DFT results

DFT (PBEsol) gives a neutral Sn vacancy (site 1 of 3) in Sr2Pd3InSn4 [P-4m2] (30-atom cell) a DOS within ~0.4 eV of E_F of 0.478 states/eV per atom.
DFT-LDA predicts that a (100)-oriented surface of Cs₂CuBrCl₆ [I4/mmm, #139] (3.7 Å film) has an ionization potential of 6.12 eV.
GAM gives Sr₂AgBi [Fm3̄m, #225] a computed electronic gap between occupied and empty levels of 0.024 eV.
HSE06 hybrid DFT gives the (100) surface of Pd3Bi [Pmma] (16.4 Å film) an E_vac − E_F of 4.55 eV.
Experimentally, ZnTe (cubic, F-43m) has an electron affinity of 3.5 eV. HISS predicts that a (112̄0)-oriented surface of ZnTe [P6₄22, #181] (9.2 Å film) has an electron affinity (EA) of 3.88 eV.
rev-vdW-DF2 gives a (001)-oriented surface of Ba₂CuO₄ [I4/mmm, #139] (19.1 Å film) (remark: doubtful: it includes the strain energy of another functional's geometry) a surface energy γ of 0.50 J/m^2.
DFT-LDA predicts that CrAl₂ [I4₁/amd, #141] has a net spin moment of 0.79 μB per atom.
r2SCAN+D3(BJ) predicts that a neutral Ga vacancy (site 1 of 3) in Ba4Ga3Ge [Pmm2] (32-atom cell) has a DOS within ~0.4 eV of E_F of 0.779 states/eV per atom.
r2SCAN meta-GGA predicts that HfWO₅ [Cc, #9] has a computed max. energy gap near E_F of 2.570 eV and a computed electronic gap between occupied and empty levels of 2.570 eV.
r2SCAN+rVV10 gives a neutral C-on-Si antisite (site 1 of 3) in TiSi5C6 [R3] (48-atom cell, from the pure elements) (remark: doubtful: it includes the strain energy of another functional's geometry) a ΔE_f of 4.35 eV.
HSE06 hybrid DFT predicts that a (010)-oriented surface of CsCNSe [Pnma, #62] (15.9 Å film) has a computed VBM–CBM gap of 4.69 eV.
MS-B86bl gives Sn substituting for Bi in NaMnBi [P4/nmm] (1 in 8) (remark: doubtful) a total spin moment m_s of the cell of 0.078 μB and a maximum local spin moment of 3.988 μB.
r2SCAN meta-GGA predicts that RbK₃Au₂P₂ [Pm, #6] has a cell length a of 6.147 Å, a b lattice parameter of 6.259 Å and a lattice parameter c of 6.256 Å.
DFT (PBEsol) predicts that Cd5S4Se [R-3m] has a DOS within ~0.4 eV of E_F of 0.175 states/eV per atom.
r2SCAN+D3(BJ)-ATM gives Sr₂MgSn [Fm3̄m, #225] a volume per atom of 32.9 Å³/atom.
r2SCAN meta-GGA predicts that a neutral Ga vacancy (5-fold site) in Sc₃In₃Ga₂N₈ [Cm, #8] (48-atom cell) has an average outward relaxation of the first-neighbor shell around the defect of 0.255 Å and a maximum change in position of a host atom of 0.282 Å.
r2SCAN0 predicts that SrCaAl₄O₈ [Imm2, #44] has a computed max. energy gap near E_F of 7.156 eV and a computed electronic gap between occupied and empty levels of 7.156 eV.
WC predicts that the (010) surface of Pt3Ni4 [Immm] (3.6 Å film) has a DOS within ~0.2 eV of E_F of 1.839 states/eV per atom, a spin polarisation of the electronic states near the Fermi level of -64.51 % and a maximum local spin moment of 0.840 μB.
BEEF-vdW gives S substituting for O (next to 2 Sc, 1 V and 1 Zn) in ScZnVO4 [Imma] (1 in 16) (remark: doubtful: the cells may differ in a second way, such as a distortion that only some of them made, so their differences needn't come from the stated change) a DOS within ~0.4 eV of E_F of 0.319 states/eV per atom.
MACE-MPA-0 (machine-learned potential) predicts that a neutral Zn-on-Co antisite (site 2 of 3) in Y₄Co₃Zn [Pmm2, #25] (32-atom cell, from the pure elements) (remark: doubtful: it relaxed to a cell whose proportions differ from the given one's by over 8%) has a ΔE_f of -0.35 eV.
HSE06 hybrid DFT gives the (100) surface of MgZn2S2Te [Imm2] (6.0 Å film) an average nearest-neighbor distance of 2.383 Å, a film thickness (nucleus to nucleus) of 4.777 Å and a minimum nearest-neighbour distance of 2.308 Å.
r2SCAN meta-GGA predicts that a (100)-oriented surface of BaIrPdIn₂ [P4/nmm, #129] (9.3 Å film) has a surface energy γ of 0.81 J/m^2.
HSE06 hybrid DFT gives a (101̄0)-oriented surface of Cs₃Cl₂Br [P3̄m1, #164] (12.8 Å film) an ionization potential of 5.95 eV.
HSE06 hybrid DFT gives Cs₂Zn₂STe₂ [C2/m, #12] a formation energy from the elements of -0.97 eV per atom.
HSE06 hybrid DFT gives a neutral Nb vacancy (site 1 of 2) in Nb₆O [C2/m, #12] (28-atom cell) a DOS within ~0.4 eV of E_F of 0.633 states/eV per atom.
HSE06 hybrid DFT predicts that Sn incorporated on the Bi sublattice (8-fold site) in BaCaZnBi₂ [Cmc2₁, #36] (1 in 12) has a computed electronic gap between occupied and empty levels of 0.000 eV.
DFT-LDA predicts that Mg substituting for Al in Ta3AlC2 [P63/mmc] (12.5% Mg) has a DOS within ~0.4 eV of E_F of 0.246 states/eV per atom.
MGGAC predicts that a neutral native P interstitial in CaTiP₂O₈ [C2/m, #12] (36-atom cell) has a total spin moment m_s of the cell of 1 μB and a maximum local spin moment of 0.868 μB.
DFT (PBEsol) predicts that neutral N at an interstitial site in La₉In₃C₂ [P3̄m1, #164] (28-atom cell) has a DOS within ~0.4 eV of E_F of 0.730 states/eV per atom.
DFT (PBEsol) gives a (100) slab of SrPdZnSn₂ (about 9 Å thick (on the ordered crystal's own axes)) (remark: doubtful) a DOS within ~0.2 eV of E_F of 0.558 states/eV per atom.
rev-vdW-DF2 gives the (100) surface of TiS [I41md] (11.2 Å film) (remark: doubtful: it includes the strain energy of another functional's geometry) a surface energy γ of 2.12 J/m^2.
vdW-DF predicts that a neutral Au vacancy in TiPtAuCu [I4̄m2, #119] (32-atom cell, from the pure elements) (remark: doubtful: it includes the strain energy of another functional's geometry) has a ΔE_f of 0.50 eV.